Calculated properties

Task: estimate the DFT-HSE06 result for vanadium (V, which isn't a vacancy) on Al's site in wurtzite AlN (P63mc) (charge -1, spin 3/2, about C1 symmetry, nucleus: Al with 4 N at 1.84 to 1.91 Å, 3.14 Å from the atom with the most spin).
Answer: ²⁷Al quadrupolar coupling constant -4.79 MHz, η<sub>EFG</sub> 0.60, net unpaired spin inside the atomic Voronoi polyhedron 0.011 electrons, PAW-sphere s spin population of the atom 0.002 electrons, PAW-sphere p spin population of the atom 0.003 electrons and d-projected spin magnetization within the atom's PAW sphere 0.002 electrons

Task: estimate the DD-PBE0 on HSE06 geometries result for a C-on-Al substitution paired with a C-on-O substitution in α-alumina (R-3c, rhombohedral) (charge 0, spin 1/2, about C1 symmetry, nucleus: Al with 5 O at 1.83 to 1.98 Å and 1 C at 2.23 Å, 2.23 Å from the atom with the most spin).
Answer: ²⁷Al quadrupolar coupling constant 3.25 MHz and net unpaired spin inside the atomic Voronoi polyhedron 0.026 electrons